Computed values

Q: What does r2SCAN meta-GGA give for Na2LiSn3 [I41/amd]?
A: The phonon contribution to the resistivity at T = 300 K along the best-conducting axis is 38.36 micro-ohm cm.

Q: What does DFT (PBEsol) give for Zr2TiIn [P4/mmm]?
A: The phonon contribution to the resistivity at T = 300 K along the best-conducting axis is 37.23 micro-ohm cm, the maximum-to-minimum directional resistivity ratio is 1.18, the phonon-limited electrical resistivity at 77 K from the Ziman formula is 6.59 micro-ohm cm, the temperature coefficient of the phonon-limited resistivity at 300 K is 0.36 % per K, the Drude scattering time τ at 300 K is 9.4 fs and the DFT-PBEsol intraband plasma frequency is 3.65 eV.